First-principles data

When WHOCl3 on W(110) is calculated with rev-vdW-DF2 (remark: some starts fell apart, so it may be short-lived), the W-O bond length within the adsorbate is 2.18 Å.